Relaxed structures from a DFT study of these cases:
- bis(cyclopentadienyl)ruthenium adsorbed on Si(100)-(2×1), with one NH2 and one H on each dimer, and every NH2 on the same side of the row
- the reaction Si-H* + RuCp2 → Si-Ru(C5H5)* + CpH (RuCp2 = bis(cyclopentadienyl)ruthenium) on Si(100)-(2×1), with one NH2 and one H on each dimer, and every NH2 on the same side of the row
- the reaction N-H* + RuCp2 → N-Ru(C5H5)* + CpH (RuCp2 = bis(cyclopentadienyl)ruthenium) on Si(100)-(2×1), with one NH2 and one H on each dimer, and every NH2 on the same side of the row

They can include metastable forms and reference structures, such as a clean host or a free molecule. Learned potentials proposed many of the starting structures, and made any amorphous part.

A slab (C10H38N4RuSi56), relaxed in r2SCAN+rVV10 with the first 32 atoms held:
109
Lattice="10.8715 0 0 0 10.8715 0 0 0 32.5" pbc="T T F"
H 0.806 0.806 6.006
H 6.239 0.804 6
H 1.912 1.912 6.006
H 7.35 1.914 6
H 3.524 3.524 6.006
H 8.957 3.522 6
H 4.63 4.63 6.006
H 10.068 4.632 6
H 0.804 6.239 6
H 6.242 6.242 6.006
H 7.348 7.348 6.006
H 1.914 7.35 6
H 3.522 8.957 6
H 8.959 8.959 6.006
H 4.632 10.068 6
H 10.066 10.066 6.006
Si 0 0 6.928
Si 5.436 0 6.928
Si 2.718 2.718 6.928
Si 8.154 2.718 6.928
Si 0 5.436 6.928
Si 5.436 5.436 6.928
Si 2.718 8.154 6.928
Si 8.154 8.154 6.928
Si 4.077 1.359 8.287
Si 9.513 1.359 8.287
Si 1.359 4.077 8.287
Si 6.795 4.077 8.287
Si 4.077 6.795 8.287
Si 9.513 6.795 8.287
Si 1.359 9.513 8.287
Si 6.795 9.513 8.287
Si 8.131 0.022 9.642
Si 5.458 2.694 9.644
Si 10.85 2.74 9.643
Si 8.173 5.419 9.646
Si 2.695 5.459 9.641
Si 0.02 8.132 9.645
Si 5.412 8.178 9.644
Si 2.744 10.847 9.644
Si 1.362 1.357 10.917
Si 4.077 4.08 10.918
Si 6.793 6.802 10.927
Si 9.504 9.511 10.923
Si 6.792 1.352 11.08
Si 9.512 4.078 11.077
Si 1.363 6.796 11.077
Si 4.082 9.514 11.087
Si 2.727 2.712 12.233
Si 5.434 5.438 12.239
Si 0.007 10.862 12.23
Si 8.143 8.163 12.256
Si 8.156 2.71 12.469
Si 0.007 5.434 12.472
Si 2.729 8.143 12.48
Si 5.452 10.858 12.493
Si 9.594 1.285 13.708
Si 4.013 1.425 13.72
Si 1.431 3.995 13.714
Si 6.726 4.141 13.712
Si 4.146 6.712 13.742
Si 9.446 6.863 13.717
Si 1.297 9.579 13.716
Si 6.867 9.436 13.781
Si 2.202 0.517 14.912
Si 4.933 3.228 14.93
Si 7.663 5.922 14.926
Si 10.371 8.655 14.929
Si 0.483 2.231 14.954
Si 3.201 4.912 14.967
Si 5.943 7.605 14.993
Si 8.691 10.388 14.973
H 2.578 0.136 16.307
H 5.33 2.867 16.327
H 8.028 5.557 16.333
H 10.731 8.268 16.332
N 10.828 2.742 16.523
N 8.483 0.049 16.629
N 2.681 5.185 16.614
H 1.826 5.717 16.724
N 5.537 7.785 16.676
H 7.832 0.81 16.781
H 5.196 0.098 16.858
H 2.542 8.386 16.938
H 4.914 8.518 17
H 10.292 2.076 17.065
H 0.625 3.234 17.102
H 3.384 5.59 17.222
H 6.279 7.65 17.348
H 8.297 10.202 17.316
C 5.033 0.262 17.914
H 3.474 1.869 17.929
C 2.411 8.591 17.991
H 0.865 10.211 17.989
C 4.121 1.205 18.481
C 1.517 9.556 18.548
H 6.449 9.694 18.894
H 3.83 7.164 18.976
C 5.698 10.464 18.989
C 3.084 7.938 19.07
Ru 3.561 10.065 19.12
C 4.223 1.117 19.902
C 1.637 9.498 19.97
C 5.197 0.121 20.218
C 2.604 8.497 20.293
H 3.659 1.699 20.614
H 1.092 10.105 20.676
H 5.504 10.694 21.209
H 2.918 8.215 21.286

A slab (C10H38N4RuSi56), relaxed in r2SCAN+rVV10 with the first 32 atoms held:
109
Lattice="10.8715 0 0 0 10.8715 0 0 0 32.5" pbc="T T F"
H 0.806 0.806 6.006
H 6.239 0.804 6
H 1.912 1.912 6.006
H 7.35 1.914 6
H 3.524 3.524 6.006
H 8.957 3.522 6
H 4.63 4.63 6.006
H 10.068 4.632 6
H 0.804 6.239 6
H 6.242 6.242 6.006
H 7.348 7.348 6.006
H 1.914 7.35 6
H 3.522 8.957 6
H 8.959 8.959 6.006
H 4.632 10.068 6
H 10.066 10.066 6.006
Si 0 0 6.928
Si 5.436 0 6.928
Si 2.718 2.718 6.928
Si 8.154 2.718 6.928
Si 0 5.436 6.928
Si 5.436 5.436 6.928
Si 2.718 8.154 6.928
Si 8.154 8.154 6.928
Si 4.077 1.359 8.287
Si 9.513 1.359 8.287
Si 1.359 4.077 8.287
Si 6.795 4.077 8.287
Si 4.077 6.795 8.287
Si 9.513 6.795 8.287
Si 1.359 9.513 8.287
Si 6.795 9.513 8.287
Si 8.132 0.022 9.643
Si 5.455 2.697 9.645
Si 10.849 2.742 9.642
Si 8.177 5.415 9.645
Si 2.694 5.459 9.643
Si 0.024 8.129 9.644
Si 5.414 8.177 9.642
Si 2.741 10.85 9.644
Si 1.361 1.366 10.919
Si 4.072 4.08 10.924
Si 6.793 6.796 10.921
Si 9.513 9.51 10.919
Si 6.794 1.358 11.078
Si 9.517 4.079 11.081
Si 1.359 6.791 11.085
Si 4.077 9.509 11.08
Si 2.714 2.724 12.248
Si 5.433 5.438 12.239
Si 8.156 8.15 12.24
Si 0.008 10.869 12.228
Si 8.162 2.711 12.471
Si 0.01 5.425 12.491
Si 2.727 8.142 12.48
Si 5.443 10.862 12.475
Si 9.608 1.295 13.716
Si 4.009 1.424 13.714
Si 6.73 4.145 13.709
Si 4.166 6.731 13.744
Si 9.443 6.86 13.725
Si 6.887 9.451 13.731
Si 1.295 9.581 13.712
Si 1.45 4.014 13.763
Si 2.216 0.502 14.928
Si 4.944 3.212 14.924
Si 7.64 5.935 14.932
Si 10.366 8.666 14.919
Si 0.518 2.218 14.979
Si 3.264 4.941 14.993
Si 5.964 7.674 14.973
Si 8.684 10.393 14.96
H 2.607 0.131 16.325
H 5.323 2.835 16.325
H 7.999 5.536 16.328
H 10.754 8.307 16.317
N 8.404 0.013 16.614
N 0.187 2.628 16.64
N 5.68 8.161 16.626
H 7.917 0.893 16.736
N 3.046 5.357 16.67
H 10.573 3.498 16.817
H 10.714 5.793 16.831
H 5.18 9.031 16.757
H 2.363 6.065 16.921
H 2.474 8.377 16.992
H 10.62 1.896 17.187
H 5.253 7.456 17.216
H 7.972 10.19 17.212
H 2.919 4.569 17.293
C 10.534 5.92 17.89
H 8.958 7.511 17.924
C 2.258 8.485 18.046
H 0.661 10.054 18.06
C 9.606 6.84 18.467
C 1.304 9.384 18.612
H 1.039 4.429 18.841
C 0.305 5.211 18.954
H 3.647 7.015 19.014
Ru 0.75 7.341 19.136
C 2.888 7.776 19.117
C 9.677 6.703 19.886
C 1.346 9.234 20.031
C 10.646 5.697 20.187
C 2.324 8.241 20.344
H 9.098 7.261 20.605
H 0.742 9.776 20.743
H 0.056 5.361 21.173
H 2.59 7.9 21.332

A slab (C10H38N4RuSi56), relaxed in r2SCAN+rVV10 with the first 32 atoms held:
109
Lattice="10.8715 0 0 0 10.8715 0 0 0 32.5" pbc="T T F"
H 0.806 0.806 6.006
H 6.239 0.804 6
H 1.912 1.912 6.006
H 7.35 1.914 6
H 3.524 3.524 6.006
H 8.957 3.522 6
H 4.63 4.63 6.006
H 10.068 4.632 6
H 0.804 6.239 6
H 6.242 6.242 6.006
H 7.348 7.348 6.006
H 1.914 7.35 6
H 3.522 8.957 6
H 8.959 8.959 6.006
H 4.632 10.068 6
H 10.066 10.066 6.006
Si 0 0 6.928
Si 5.436 0 6.928
Si 2.718 2.718 6.928
Si 8.154 2.718 6.928
Si 0 5.436 6.928
Si 5.436 5.436 6.928
Si 2.718 8.154 6.928
Si 8.154 8.154 6.928
Si 4.077 1.359 8.287
Si 9.513 1.359 8.287
Si 1.359 4.077 8.287
Si 6.795 4.077 8.287
Si 4.077 6.795 8.287
Si 9.513 6.795 8.287
Si 1.359 9.513 8.287
Si 6.795 9.513 8.287
Si 8.13 0.023 9.644
Si 5.451 2.695 9.644
Si 10.85 2.743 9.647
Si 8.183 5.415 9.64
Si 2.694 5.458 9.647
Si 0.021 8.125 9.64
Si 5.413 8.178 9.644
Si 2.741 10.857 9.644
Si 1.366 1.369 10.928
Si 4.067 4.07 10.928
Si 6.806 6.799 10.913
Si 9.509 9.502 10.913
Si 6.788 1.358 11.079
Si 9.517 4.084 11.084
Si 1.353 6.791 11.084
Si 4.078 9.52 11.079
Si 5.461 5.419 12.213
Si 8.151 8.156 12.25
Si 0.017 10.846 12.213
Si 2.71 2.726 12.277
Si 8.154 2.717 12.466
Si 0.002 5.434 12.502
Si 2.719 8.154 12.466
Si 5.44 10.868 12.487
Si 9.593 1.268 13.663
Si 4.01 1.426 13.741
Si 6.726 4.139 13.727
Si 4.168 6.715 13.664
Si 9.437 6.871 13.74
Si 6.867 9.441 13.749
Si 1.297 9.582 13.727
Si 1.422 4.014 13.787
Si 2.195 0.521 14.938
Si 4.915 3.241 14.938
Si 7.64 5.938 14.945
Si 5.918 7.628 14.95
Si 10.37 8.668 14.945
Si 8.68 10.39 14.95
Si 0.437 2.211 14.96
Si 3.225 4.999 14.961
H 2.564 0.13 16.34
H 5.306 2.872 16.341
H 7.993 5.578 16.355
H 10.729 8.315 16.355
N 10.594 2.593 16.483
N 2.842 5.712 16.484
N 8.413 0.061 16.6
N 5.373 7.895 16.599
H 7.648 0.713 16.731
H 4.713 8.653 16.727
H 9.985 1.876 16.864
H 3.561 6.319 16.867
H 10.832 5.475 16.997
H 0.241 3.062 17.218
H 2.372 5.193 17.218
H 6.095 7.969 17.304
H 8.349 10.211 17.305
H 2.654 2.784 17.544
C 10.763 5.542 18.073
C 2.491 2.943 18.601
H 9.18 4.042 18.561
H 1.386 7.126 18.568
C 9.882 4.786 18.906
C 0.642 6.423 18.909
H 0.893 1.455 19.089
H 3.979 4.539 19.101
C 1.567 2.229 19.424
C 3.203 3.864 19.43
Ru 1.073 4.358 19.497
C 10.087 5.202 20.256
C 0.225 6.214 20.258
C 1.711 2.706 20.762
C 2.721 3.716 20.766
H 9.571 4.819 21.123
H 0.605 6.728 21.127
H 1.152 2.364 21.62
H 3.06 4.272 21.627

A slab (C10H38N4RuSi56), relaxed in r2SCAN+rVV10 with the first 32 atoms held:
109
Lattice="10.8715 0 0 0 10.8715 0 0 0 32.5" pbc="T T F"
H 0.806 0.806 6.006
H 6.239 0.804 6
H 1.912 1.912 6.006
H 7.35 1.914 6
H 3.524 3.524 6.006
H 8.957 3.522 6
H 4.63 4.63 6.006
H 10.068 4.632 6
H 0.804 6.239 6
H 6.242 6.242 6.006
H 7.348 7.348 6.006
H 1.914 7.35 6
H 3.522 8.957 6
H 8.959 8.959 6.006
H 4.632 10.068 6
H 10.066 10.066 6.006
Si 0 0 6.928
Si 5.436 0 6.928
Si 2.718 2.718 6.928
Si 8.154 2.718 6.928
Si 0 5.436 6.928
Si 5.436 5.436 6.928
Si 2.718 8.154 6.928
Si 8.154 8.154 6.928
Si 4.077 1.359 8.287
Si 9.513 1.359 8.287
Si 1.359 4.077 8.287
Si 6.795 4.077 8.287
Si 4.077 6.795 8.287
Si 9.513 6.795 8.287
Si 1.359 9.513 8.287
Si 6.795 9.513 8.287
Si 8.131 0.025 9.645
Si 5.459 2.702 9.644
Si 10.848 2.741 9.643
Si 8.169 5.415 9.644
Si 2.696 5.46 9.647
Si 0.028 8.131 9.641
Si 5.412 8.176 9.646
Si 2.741 10.843 9.64
Si 1.358 1.35 10.91
Si 4.084 4.086 10.927
Si 6.786 6.791 10.929
Si 9.521 9.514 10.913
Si 6.794 1.366 11.081
Si 9.507 4.079 11.078
Si 1.363 6.801 11.086
Si 4.072 9.509 11.084
Si 2.732 2.696 12.216
Si 8.173 8.142 12.221
Si 0.004 10.869 12.24
Si 5.427 5.445 12.272
Si 8.156 2.72 12.484
Si 10.87 5.436 12.47
Si 2.724 8.15 12.5
Si 5.439 10.867 12.469
Si 9.598 1.295 13.726
Si 4.013 1.428 13.724
Si 1.442 3.991 13.673
Si 6.725 4.149 13.743
Si 9.448 6.868 13.731
Si 6.9 9.449 13.683
Si 1.285 9.586 13.737
Si 4.15 6.735 13.784
Si 2.211 0.515 14.943
Si 4.912 3.236 14.936
Si 7.644 5.956 14.947
Si 0.521 2.243 14.954
Si 3.163 4.936 14.961
Si 5.972 7.709 14.965
Si 10.358 8.665 14.95
Si 8.665 10.389 14.959
H 2.588 0.149 16.347
H 5.282 2.843 16.337
H 8.03 5.587 16.35
H 10.726 8.293 16.352
N 2.469 5.322 16.495
N 8.321 0.012 16.596
N 0.214 2.787 16.591
N 5.74 8.368 16.562
H 5.37 9.31 16.572
H 7.839 0.896 16.704
H 10.445 3.571 16.664
H 1.889 4.593 16.899
H 2.758 8.205 17.147
H 10.776 2.066 17.233
H 3.012 5.784 17.218
H 7.87 10.186 17.176
H 5.259 7.824 17.274
H 5.422 5.416 17.452
C 2.735 8.208 18.228
C 5.307 5.537 18.52
H 1.145 6.707 18.678
H 4.263 9.754 18.783
H 3.711 4.048 19.015
H 6.839 7.088 19.02
C 1.872 7.416 19.043
C 3.525 9.029 19.09
C 4.409 4.799 19.351
C 6.07 6.409 19.356
Ru 3.95 6.93 19.538
C 2.127 7.746 20.407
C 3.149 8.744 20.437
C 4.618 5.215 20.701
C 5.644 6.209 20.703
H 1.63 7.322 21.265
H 3.559 9.206 21.321
H 4.095 4.841 21.567
H 6.033 6.717 21.572

A slab (C10H38N4RuSi56), relaxed in r2SCAN+rVV10 with the first 32 atoms held:
109
Lattice="10.8715 0 0 0 10.8715 0 0 0 32.5" pbc="T T F"
H 0.806 0.806 6.006
H 6.239 0.804 6
H 1.912 1.912 6.006
H 7.35 1.914 6
H 3.524 3.524 6.006
H 8.957 3.522 6
H 4.63 4.63 6.006
H 10.068 4.632 6
H 0.804 6.239 6
H 6.242 6.242 6.006
H 7.348 7.348 6.006
H 1.914 7.35 6
H 3.522 8.957 6
H 8.959 8.959 6.006
H 4.632 10.068 6
H 10.066 10.066 6.006
Si 0 0 6.928
Si 5.436 0 6.928
Si 2.718 2.718 6.928
Si 8.154 2.718 6.928
Si 0 5.436 6.928
Si 5.436 5.436 6.928
Si 2.718 8.154 6.928
Si 8.154 8.154 6.928
Si 4.077 1.359 8.287
Si 9.513 1.359 8.287
Si 1.359 4.077 8.287
Si 6.795 4.077 8.287
Si 4.077 6.795 8.287
Si 9.513 6.795 8.287
Si 1.359 9.513 8.287
Si 6.795 9.513 8.287
Si 8.131 0.025 9.642
Si 5.458 2.697 9.645
Si 10.848 2.741 9.643
Si 8.178 5.411 9.644
Si 2.696 5.459 9.642
Si 0.023 8.132 9.644
Si 5.414 8.175 9.643
Si 2.737 10.851 9.646
Si 1.354 1.362 10.924
Si 4.075 4.078 10.921
Si 6.796 6.792 10.918
Si 9.515 9.519 10.918
Si 6.799 1.361 11.081
Si 9.512 4.073 11.085
Si 1.359 6.791 11.08
Si 4.077 9.512 11.078
Si 10.868 0.005 12.248
Si 2.715 2.721 12.24
Si 5.439 5.432 12.239
Si 8.161 8.152 12.227
Si 8.164 2.707 12.491
Si 0.01 5.424 12.48
Si 2.725 8.144 12.475
Si 5.444 10.865 12.471
Si 4.012 1.426 13.71
Si 1.448 4.013 13.746
Si 6.726 4.142 13.725
Si 4.169 6.733 13.73
Si 9.449 6.863 13.71
Si 6.891 9.449 13.715
Si 1.292 9.577 13.713
Si 9.603 1.296 13.762
Si 2.226 0.493 14.923
Si 4.923 3.217 14.932
Si 7.649 5.949 14.919
Si 10.37 8.655 14.927
Si 0.545 2.221 14.993
Si 3.248 4.956 14.974
Si 5.966 7.675 14.959
Si 8.671 10.371 14.979
H 2.605 0.115 16.324
H 5.282 2.818 16.328
H 8.04 5.592 16.316
H 10.761 8.283 16.324
N 2.97 5.444 16.627
N 5.685 8.169 16.613
N 8.338 10.783 16.638
N 0.323 2.634 16.67
H 5.197 9.048 16.733
H 7.859 0.785 16.815
H 8.002 3.077 16.827
H 2.463 6.311 16.759
H 10.518 3.348 16.92
H 10.643 5.651 16.996
H 2.554 4.738 17.223
H 5.251 7.474 17.21
H 7.891 10.054 17.183
H 0.186 1.845 17.29
C 7.818 3.207 17.885
H 6.25 4.806 17.909
C 10.424 5.756 18.049
H 8.839 7.337 18.062
C 6.892 4.133 18.456
C 9.475 6.661 18.614
H 9.179 1.707 18.844
C 8.451 2.495 18.953
H 0.93 4.277 19.018
Ru 8.907 4.62 19.135
C 0.176 5.041 19.121
C 6.954 3.996 19.875
C 9.512 6.509 20.034
C 7.916 2.986 20.183
C 10.483 5.509 20.347
H 6.373 4.558 20.591
H 8.911 7.054 20.745
H 8.188 2.648 21.17
H 10.745 5.166 21.336

A slab (C10H38N4RuSi56), relaxed in r2SCAN+rVV10 with the first 32 atoms held:
109
Lattice="10.8715 0 0 0 10.8715 0 0 0 32.5" pbc="T T F"
H 0.806 0.806 6.006
H 6.239 0.804 6
H 1.912 1.912 6.006
H 7.35 1.914 6
H 3.524 3.524 6.006
H 8.957 3.522 6
H 4.63 4.63 6.006
H 10.068 4.632 6
H 0.804 6.239 6
H 6.242 6.242 6.006
H 7.348 7.348 6.006
H 1.914 7.35 6
H 3.522 8.957 6
H 8.959 8.959 6.006
H 4.632 10.068 6
H 10.066 10.066 6.006
Si 0 0 6.928
Si 5.436 0 6.928
Si 2.718 2.718 6.928
Si 8.154 2.718 6.928
Si 0 5.436 6.928
Si 5.436 5.436 6.928
Si 2.718 8.154 6.928
Si 8.154 8.154 6.928
Si 4.077 1.359 8.287
Si 9.513 1.359 8.287
Si 1.359 4.077 8.287
Si 6.795 4.077 8.287
Si 4.077 6.795 8.287
Si 9.513 6.795 8.287
Si 1.359 9.513 8.287
Si 6.795 9.513 8.287
Si 8.13 0.023 9.643
Si 5.451 2.697 9.644
Si 10.85 2.742 9.647
Si 8.182 5.414 9.641
Si 2.694 5.458 9.646
Si 0.023 8.125 9.64
Si 5.413 8.179 9.645
Si 2.741 10.855 9.644
Si 1.366 1.368 10.927
Si 4.068 4.072 10.929
Si 6.803 6.796 10.913
Si 9.511 9.503 10.91
Si 6.789 1.361 11.078
Si 9.517 4.084 11.086
Si 1.354 6.79 11.084
Si 4.076 9.519 11.081
Si 5.455 5.424 12.221
Si 8.158 8.151 12.241
Si 0.013 10.849 12.215
Si 2.709 2.727 12.273
Si 5.438 0.002 12.484
Si 8.152 2.718 12.469
Si 0.007 5.432 12.501
Si 2.721 8.149 12.469
Si 9.595 1.272 13.671
Si 4.007 1.431 13.744
Si 6.73 4.15 13.73
Si 4.181 6.73 13.684
Si 9.439 6.868 13.737
Si 6.88 9.448 13.727
Si 1.294 9.58 13.723
Si 1.432 4.017 13.786
Si 2.194 0.517 14.935
Si 4.928 3.238 14.948
Si 10.365 8.669 14.943
Si 0.445 2.216 14.959
Si 3.255 4.991 14.968
Si 7.64 5.947 14.95
Si 5.946 7.67 14.959
Si 8.674 10.396 14.954
H 2.563 0.121 16.335
H 5.317 2.869 16.349
H 10.743 8.302 16.347
H 8.009 5.574 16.352
N 10.62 2.6 16.493
N 8.367 0.072 16.59
N 3.023 5.648 16.565
H 2.642 6.586 16.577
N 5.597 8.165 16.595
H 7.724 0.852 16.661
H 5.125 9.054 16.703
H 10.035 1.871 16.891
H 0.298 3.048 17.22
H 0.047 5.473 17.211
H 5.134 7.471 17.17
H 8.06 10.223 17.234
H 2.553 5.097 17.28
H 2.729 2.694 17.374
C 0.049 5.444 18.291
C 2.63 2.775 18.448
H 9.342 3.927 18.731
H 1.04 1.269 18.908
H 1.586 6.975 18.859
H 4.173 4.303 18.982
C 10.076 4.625 19.101
C 0.857 6.239 19.161
C 1.743 2.008 19.263
C 3.407 3.615 19.303
Ru 1.291 4.129 19.536
C 10.36 4.915 20.469
C 0.509 5.913 20.507
C 1.973 2.372 20.624
C 3.001 3.364 20.648
H 9.882 4.464 21.324
H 0.938 6.35 21.395
H 1.464 1.965 21.483
H 3.404 3.837 21.53

A slab (H28N4Si56), relaxed in r2SCAN+rVV10 with the first 32 atoms held:
88
Lattice="10.8715 0 0 0 10.8715 0 0 0 32.5" pbc="T T F"
H 0.806 0.806 6.006
H 6.239 0.804 6
H 1.912 1.912 6.006
H 7.35 1.914 6
H 3.524 3.524 6.006
H 8.957 3.522 6
H 4.63 4.63 6.006
H 10.068 4.632 6
H 0.804 6.239 6
H 6.242 6.242 6.006
H 7.348 7.348 6.006
H 1.914 7.35 6
H 3.522 8.957 6
H 8.959 8.959 6.006
H 4.632 10.068 6
H 10.066 10.066 6.006
Si 0 0 6.928
Si 5.436 0 6.928
Si 2.718 2.718 6.928
Si 8.154 2.718 6.928
Si 0 5.436 6.928
Si 5.436 5.436 6.928
Si 2.718 8.154 6.928
Si 8.154 8.154 6.928
Si 4.077 1.359 8.287
Si 9.513 1.359 8.287
Si 1.359 4.077 8.287
Si 6.795 4.077 8.287
Si 4.077 6.795 8.287
Si 9.513 6.795 8.287
Si 1.359 9.513 8.287
Si 6.795 9.513 8.287
Si 8.131 0.023 9.643
Si 5.454 2.694 9.644
Si 10.85 2.742 9.645
Si 8.18 5.416 9.642
Si 2.694 5.458 9.645
Si 0.021 8.128 9.642
Si 5.413 8.177 9.643
Si 2.742 10.854 9.644
Si 1.365 1.367 10.924
Si 4.07 4.072 10.924
Si 6.801 6.8 10.918
Si 9.508 9.506 10.918
Si 6.791 1.358 11.079
Si 9.517 4.083 11.083
Si 1.353 6.791 11.083
Si 4.079 9.516 11.079
Si 5.454 5.422 12.221
Si 0.015 10.854 12.221
Si 2.714 2.722 12.263
Si 8.15 8.158 12.251
Si 8.157 2.718 12.468
Si 0.002 5.434 12.498
Si 2.719 8.151 12.468
Si 5.445 10.863 12.485
Si 9.595 1.277 13.682
Si 4.013 1.423 13.728
Si 6.728 4.141 13.726
Si 4.16 6.713 13.682
Si 9.437 6.871 13.737
Si 1.296 9.58 13.726
Si 1.428 4.009 13.769
Si 6.868 9.44 13.754
Si 2.205 0.516 14.93
Si 4.921 3.231 14.929
Si 7.643 5.938 14.945
Si 10.37 8.665 14.944
Si 0.461 2.213 14.961
Si 3.224 4.975 14.961
Si 5.917 7.625 14.956
Si 8.683 10.39 14.956
H 2.578 0.133 16.331
H 5.305 2.858 16.331
H 8.002 5.576 16.352
H 10.731 8.306 16.352
N 10.687 2.631 16.514
N 2.806 5.619 16.515
N 8.43 0.066 16.604
N 5.368 7.88 16.603
H 7.695 0.75 16.738
H 4.676 8.609 16.732
H 10.092 1.927 16.937
H 3.512 6.212 16.939
H 0.411 3.057 17.21
H 2.382 5.023 17.209
H 6.082 7.979 17.312
H 8.346 10.222 17.314

A slab (H28N4Si56), relaxed in r2SCAN+rVV10 with the first 32 atoms held:
88
Lattice="10.8715 0 0 0 10.8715 0 0 0 32.5" pbc="T T F"
H 0.806 0.806 6.006
H 6.239 0.804 6
H 1.912 1.912 6.006
H 7.35 1.914 6
H 3.524 3.524 6.006
H 8.957 3.522 6
H 4.63 4.63 6.006
H 10.068 4.632 6
H 0.804 6.239 6
H 6.242 6.242 6.006
H 7.348 7.348 6.006
H 1.914 7.35 6
H 3.522 8.957 6
H 8.959 8.959 6.006
H 4.632 10.068 6
H 10.066 10.066 6.006
Si 0 0 6.928
Si 5.436 0 6.928
Si 2.718 2.718 6.928
Si 8.154 2.718 6.928
Si 0 5.436 6.928
Si 5.436 5.436 6.928
Si 2.718 8.154 6.928
Si 8.154 8.154 6.928
Si 4.077 1.359 8.287
Si 9.513 1.359 8.287
Si 1.359 4.077 8.287
Si 6.795 4.077 8.287
Si 4.077 6.795 8.287
Si 9.513 6.795 8.287
Si 1.359 9.513 8.287
Si 6.795 9.513 8.287
Si 8.131 0.023 9.643
Si 5.454 2.697 9.644
Si 10.849 2.742 9.645
Si 8.179 5.414 9.643
Si 2.694 5.459 9.645
Si 0.023 8.128 9.642
Si 5.413 8.177 9.644
Si 2.741 10.851 9.644
Si 1.362 1.363 10.922
Si 4.072 4.075 10.925
Si 6.796 6.795 10.918
Si 9.511 9.508 10.915
Si 6.793 1.361 11.078
Si 9.518 4.083 11.083
Si 1.357 6.793 11.084
Si 4.075 9.513 11.081
Si 5.442 5.43 12.234
Si 8.156 8.15 12.238
Si 0.012 10.856 12.225
Si 2.713 2.722 12.254
Si 8.158 2.719 12.47
Si 0.008 5.434 12.494
Si 2.722 8.146 12.479
Si 5.442 10.867 12.477
Si 9.598 1.282 13.693
Si 4.006 1.422 13.723
Si 6.735 4.151 13.725
Si 4.169 6.729 13.717
Si 9.437 6.866 13.731
Si 6.881 9.445 13.727
Si 1.293 9.58 13.727
Si 1.442 4.015 13.762
Si 2.2 0.516 14.931
Si 4.941 3.215 14.929
Si 7.642 5.947 14.95
Si 10.359 8.666 14.938
Si 0.471 2.229 14.958
Si 3.264 4.948 14.973
Si 5.948 7.671 14.967
Si 8.673 10.397 14.957
H 2.582 0.135 16.331
H 5.309 2.846 16.336
H 8.014 5.569 16.347
H 10.732 8.295 16.342
N 10.718 2.676 16.512
N 8.379 0.052 16.598
N 3.036 5.428 16.638
N 5.6 8.18 16.6
H 7.794 0.874 16.697
H 5.097 9.055 16.676
H 2.349 6.144 16.833
H 10.196 1.961 17.005
H 0.421 3.205 17.151
H 5.128 7.488 17.171
H 8.037 10.208 17.229
H 2.975 4.698 17.334

A slab (C5H32N4RuSi56), relaxed in r2SCAN+rVV10 with the first 32 atoms held:
98
Lattice="10.8715 0 0 0 10.8715 0 0 0 32.5" pbc="T T F"
H 0.806 0.806 6.006
H 6.239 0.804 6
H 1.912 1.912 6.006
H 7.35 1.914 6
H 3.524 3.524 6.006
H 8.957 3.522 6
H 4.63 4.63 6.006
H 10.068 4.632 6
H 0.804 6.239 6
H 6.242 6.242 6.006
H 7.348 7.348 6.006
H 1.914 7.35 6
H 3.522 8.957 6
H 8.959 8.959 6.006
H 4.632 10.068 6
H 10.066 10.066 6.006
Si 0 0 6.928
Si 5.436 0 6.928
Si 2.718 2.718 6.928
Si 8.154 2.718 6.928
Si 0 5.436 6.928
Si 5.436 5.436 6.928
Si 2.718 8.154 6.928
Si 8.154 8.154 6.928
Si 4.077 1.359 8.287
Si 9.513 1.359 8.287
Si 1.359 4.077 8.287
Si 6.795 4.077 8.287
Si 4.077 6.795 8.287
Si 9.513 6.795 8.287
Si 1.359 9.513 8.287
Si 6.795 9.513 8.287
Si 8.136 0.019 9.649
Si 5.46 2.696 9.644
Si 10.848 2.743 9.642
Si 8.177 5.411 9.64
Si 2.694 5.459 9.644
Si 0.023 8.132 9.648
Si 5.413 8.178 9.641
Si 2.734 10.853 9.641
Si 1.354 1.363 10.922
Si 4.077 4.077 10.92
Si 6.797 6.794 10.913
Si 9.518 9.513 10.934
Si 6.801 1.363 11.082
Si 9.511 4.076 11.08
Si 1.358 6.791 11.085
Si 4.069 9.514 11.07
Si 2.723 2.714 12.239
Si 5.442 5.434 12.232
Si 8.173 8.126 12.24
Si 0.014 10.868 12.255
Si 5.43 0.001 12.46
Si 8.162 2.718 12.49
Si 0 5.424 12.483
Si 2.724 8.151 12.475
Si 9.597 1.294 13.747
Si 4.013 1.429 13.725
Si 1.444 4.005 13.729
Si 6.73 4.159 13.727
Si 4.164 6.728 13.719
Si 9.47 6.867 13.746
Si 6.855 9.432 13.685
Si 1.29 9.565 13.73
Si 8.739 10.25 14.822
Si 2.221 0.493 14.927
Si 4.936 3.227 14.934
Si 7.656 5.95 14.944
Si 0.52 2.224 14.968
Si 3.244 4.947 14.959
Si 5.957 7.669 14.955
Si 10.429 8.605 15.014
H 2.596 0.128 16.336
H 5.303 2.856 16.342
H 7.991 5.554 16.35
N 0.068 2.762 16.57
N 2.951 5.456 16.61
N 5.634 8.231 16.592
H 4.998 9.021 16.624
N 8.487 10.405 16.622
H 2.253 6.177 16.742
H 0.546 3.578 16.925
H 7.605 9.998 16.932
H 8.535 0.477 16.996
H 5.251 7.514 17.2
H 10.861 2.072 17.304
H 2.847 4.742 17.318
H 10.35 6.178 17.331
Ru 10.032 9 17.367
C 10.281 7.015 18.01
H 8.055 7.212 18.297
H 1.541 7.641 18.357
C 9.048 7.569 18.528
C 0.487 7.782 18.539
C 9.38 8.627 19.443
C 10.786 8.791 19.394
H 0.477 9.557 19.91
H 8.684 9.224 20.012
